First-principles data

formula & space group & system & theory & average nearest-neighbor outward relaxation at the defect site [Å] & maximum change in position of a host atom [Å] \\
\hline
Al3PSb2 & P3m1, no. 156 & neutral antimony-site vacancy (site 2 of 4), cell size N_atoms = 36 & DFT (r2SCAN) & -0.463 & 0.705 \\
Hf2S10Sn3 & P-3m1, no. 164 & neutral sulfur-site vacancy (site 5 of 5), cell size N_atoms = 45 & r2SCAN+D3(BJ) & 0.049 & 0.659 \\